DFT results

formula	case	theory	remark	result
reaction WCl6* + Si* → WCl5* + SiCl* on Si-terminated tetragonal WSi2(112) precovered with 14.5 Si per nm²	surface cell area 1.24 nm²	optB88-vdW//rev-vdW-DF2	the same calculation in rev-vdW-DF2 missed its lab check on clean surfaces' barriers; the layer rearranges into a lower form than its reference; an adsorbed state may be short-lived; the surface itself rearranges; the search may have missed a lower arrangement of the layer	transition-state energy relative to the separately adsorbed reactants 1.08 eV
step HfF4* + SiH3* → HfF3* + SiH3F* on the Si-terminated (210) facet of HfSi (axes b < c < a)	-	optB88-vdW//rev-vdW-DF2	the same calculation in rev-vdW-DF2 missed its lab check	transition-state energy relative to the separately adsorbed reactants 0.99 eV
the reaction ZrI4* + H* → ZrI3* + HI* on Al-terminated D023-ZrAl3(110)	-	RPBE//rev-vdW-DF2	the saddle is only one stage's, and another may be higher; DFT didn't follow the whole path	transition-state energy relative to the separately adsorbed reactants 2.15 eV
reaction Ni(Me-amd)2* + H* → Ni(Me-amd)* + HMe-amd* on Al/Ni-terminated NiAl(110) precovered with 11.0 H per nm²	1.64 nm² cell, HMe-amd: N,N'-dimethylacetamidine, Me-amd: N,N'-dimethylacetamidinate	optB88-vdW//rev-vdW-DF2	the same calculation in rev-vdW-DF2 missed its lab check on clean surfaces' barriers; the barrier may be far too high, as the path may not begin at the reactant's lowest pose; the surface itself rearranges; the layer rearranges into a higher form than its reference, and a lower one may exist; the path's real top is probably higher; the barrier may be too low, as DFT didn't follow the whole path; a lower path may have been missed; only an estimate, as no saddle converged	transition-state energy relative to the separately adsorbed reactants 2.38 eV
reaction Rh(MeCp)* + O* → Rh(cyclo[C(CH2)CHCHCHCH])* + OH* on Rh(100)	-	RPBE//rev-vdW-DF2	a ligand is bound by another atom than usual; an adsorbate's ring lies on the surface, and has nearly left its metal; the barrier may be far too high, as the path may not begin at the reactant's lowest pose	transition-state energy relative to the separately adsorbed reactants 0.96 eV
reaction MoH2Cp2* + H* → MoHCp2* + H2* on Mo/N-terminated β-Mo2N(001)	-	optB88-vdW//rev-vdW-DF2	the same calculation in rev-vdW-DF2 missed its lab check; an adsorbate's ring lies on the surface, and has nearly left its metal; only an estimate, as no saddle converged	transition-state energy relative to the separately adsorbed reactants 2.32 eV
reaction CuCl* + H* → Cu* + HCl* on Al/Cu-terminated η2-CuAl(001) (axes b < c < a)	-	optB88-vdW//rev-vdW-DF2	the same calculation in rev-vdW-DF2 missed its lab check; only an estimate, as no saddle converged	transition-state energy relative to the separately adsorbed reactants 2.01 eV
H2(ads) + F(ads) → HF(ads) + H(ads) on Al/Ru-terminated RuAl(110)	-	optB88-vdW//rev-vdW-DF2	the same calculation in rev-vdW-DF2 missed its lab check; DFT didn't follow the whole path; the saddle is mainly another motion than the bond's breaking	transition-state energy relative to the separately adsorbed reactants 1.05 eV
reaction Ru(PhEt)(chd)* + O* → Ru(chd)* + cyclo[C(CH2CH3)(O)CHCHCHCHCH]* on Ru(0001) precovered with 5.0 O per nm²	1.59 nm² cell, PhEt: ethylbenzene, chd: 1,3-cyclohexadiene	optB88-vdW//rev-vdW-DF2	the same calculation in rev-vdW-DF2 missed its lab check on clean surfaces' barriers; only an estimate, as no saddle converged	transition-state energy relative to the separately adsorbed reactants 2.14 eV
the reaction HI* + F* → HF* + I* on Mo(110) precovered with 10.7 F per nm²	1.12 nm² cell	rev-vdW-DF2	this method missed its lab check on clean surfaces' barriers; an adsorbed state may be short-lived; the layer rearranges into a higher form than its reference, and a lower one may exist; the layer has a lower arrangement that the search missed	transition-state energy relative to the separately adsorbed reactants 0.23 eV; reverse activation energy relative to the separately adsorbed products 1.28 eV
reaction H2* + Cl* → HCl* + H* on Ru/Si-terminated CsCl-type RuSi(110) precovered with 8.2 Cl per nm²	surface cell area 0.97 nm²	rev-vdW-DF2	this method missed its lab check on clean surfaces' barriers; the layer rearranges into a higher form than its reference, and a lower one may exist; the surface itself rearranges; the layer has a lower arrangement that the search missed; the search may have missed a lower arrangement of the layer	transition-state energy relative to the separately adsorbed reactants 1.00 eV
reaction Sc(Me-amd)Cp2* + H* → Sc(Me-amd)(Cp)* + CpH* on Sc/Si-terminated ScSi(010) (axes c < a < b)	Me-amd: N,N'-dimethylacetamidinate	RPBE//rev-vdW-DF2	an adsorbate's ring lies on the surface, and has nearly left its metal; the path may rise further; only an estimate, as no saddle converged	transition-state energy relative to the separately adsorbed reactants 2.31 eV
adsorbed Si2H6 reacting with adsorbed F to give adsorbed SiH3SiH2 plus adsorbed HF on the Si-terminated (10-12) surface of TaSi2 precovered with 15.7 F per nm²	surface cell area 1.53 nm²	rev-vdW-DF2	this method missed its lab check on clean surfaces' barriers; the surface itself rearranges; the layer rearranges into a lower form than its reference; it may split as it lands; the layer rearranges into a higher form than its reference, and a lower one may exist; the layer has a lower arrangement that the search missed; the search may have missed a lower arrangement of the layer; may include a further rebuilding of the surface	transition-state energy relative to the separately adsorbed reactants 2.88 eV
reaction Ni(dmap)* + H* → Ni* + Hdmap* on Ni/Si-terminated NiSi(010) (axes b < a < c)	Hdmap: 1-dimethylamino-2-propanol, dmap: 1-dimethylamino-2-propoxide	r2SCAN+rVV10//rev-vdW-DF2	the same calculation in rev-vdW-DF2 missed its lab check; only an estimate, as no saddle converged	transition-state energy relative to the separately adsorbed reactants 2.01 eV
reaction TiCpCl3* + H* → TiCl3* + CpH* on Si/Ti-terminated Ti5Si3(0001)	-	optB88-vdW//rev-vdW-DF2	the same calculation in rev-vdW-DF2 missed its lab check; the program warned about an electronic state; a much lower path may exist; DFT didn't follow the whole path	transition-state energy relative to the separately adsorbed reactants 2.63 eV
reaction Ti(N(CH3)2)3(Cp)* + H* → Ti(N(CH3)2)2(Cp)* + HN(CH3)2* on Si-terminated TiSi(210) (axes b < c < a)	-	rev-vdW-DF2	this method missed its lab check; only an estimate, as no saddle converged; further bonds break past the saddle	transition-state energy relative to the separately adsorbed reactants 1.26 eV
reaction Ir(EtCp)(cod)* + O* → Ir(EtCp)* + cyclo[CH(O)CH2CH2CHCHCH2CH2CH]* on Ir(211) precovered with 7.7 O per nm²	1.82 nm² cell, cod: 1,5-cyclooctadiene	RPBE//rev-vdW-DF2	the path may rise further; only an estimate, as no saddle converged; further bonds break past the saddle	transition-state energy relative to the separately adsorbed reactants 2.70 eV
surface reaction MoF5* + SiI3* → MoF4* + SiFI3* on the Si-terminated (10-11) surface of hexagonal MoSi2	-	RPBE//rev-vdW-DF2	the surface itself rearranges; an adsorbate has partly split; the path's real top is probably higher; only an estimate, as no saddle converged	transition-state energy relative to the separately adsorbed reactants 1.38 eV
the reaction Al(CH3CH(CH2)CH3)2* + CuCl* → Al(CH3CH(CH2)CH3)2Cl* + Cu* on Al/Cu-terminated θ-CuAl2(101)	-	rev-vdW-DF2	this method missed its lab check; the saddle is only one stage's, and another may be higher; DFT didn't follow the whole path	transition-state energy relative to the separately adsorbed reactants 0.02 eV
acac(ads) + H2O(ads) → Hacac(ads) + OH(ads) on Cu(111)	Hacac: acetylacetone (enol), acac: acetylacetonate	r2SCAN+rVV10//rev-vdW-DF2	the same calculation in rev-vdW-DF2 missed its lab check; a lower minimum lies just before the saddle	transition-state energy relative to the separately adsorbed reactants 0.11 eV
surface reaction WO(C2H5)F3(ads) + H(ads) → WOF3(ads) + C2H6(ads) on W(110)	-	rev-vdW-DF2	this method missed its lab check	transition-state energy relative to the separately adsorbed reactants 1.15 eV
reaction N2H4* + CH3O* → CH3OH* + NH2NH* on the Hf/N-terminated HfN(100) surface	-	optB88-vdW//rev-vdW-DF2	the same calculation in rev-vdW-DF2 missed its lab check; a lower minimum lies just before the saddle; the top lies below the separated reactants or products	transition-state energy relative to the separately adsorbed reactants 0.66 eV
reaction ZrF4* + Si* → ZrF3* + SiF* on Si-terminated ZrSi2(021) (axes c < a < b)	-	rev-vdW-DF2	this method missed its lab check; the saddle is only one stage's, and another may be higher; DFT didn't follow the whole path	transition-state energy relative to the separately adsorbed reactants 0.71 eV